crystal & case & functional & length of the reacting C–H bond in the transition-state structure [Å] & length of the reacting H–Ru bond in the transition-state structure [Å] & length of the reacting C–Ru bond in the transition-state structure [Å] \\
\hline
bare Ru(0001) & reaction HfCp2Me2 → C12H15Hf* + H* (by C-H scission; HfCp2Me2 = bis(cyclopentadienyl)dimethylhafnium) at a full inhibitor layer of aniline (bound by aniline → C6H6N* + ½ H2; 1.9 per nm²), 1.57 nm² cell & r2SCAN+rVV10 & 1.46 & 1.65 & 2.11 \\